formula & system & method & remark & quadrupole coupling C_Q of ¹¹⁵In [MHz] & field-gradient asymmetry η \\
\hline
amorphous ternary oxide containing indium and zinc in a mole ratio of 5 to 1 & In atom (bonded to 5 O at 2.06 to 2.15 Å), defect-free, quenched sample 3 & r2SCAN & such values missed their lab check, which had only other elements; a learned potential made the glass & 241 & 0.34 \\